First-principles data

Y2CuO4 (I4/mmm) / PBEsol / average volume per atom: 12 Å³ per atom
Li₅PH₂ (P4/mmm) / PET-OMat-S+D3(BJ) (machine-learned potential) / minimum optical phonon frequency ω_min at the Γ point (imaginary modes negative): 253.5 cm-1
Ga2Se3 (P6122) / RPBE / electron effective mass: 0.15 m0
InGa₃Al₂N₆ (P3m1), +1.2% biaxial strain in the (0001) plane / HSE06@PBE / calculated direct gap E_g,dir: 2.003 eV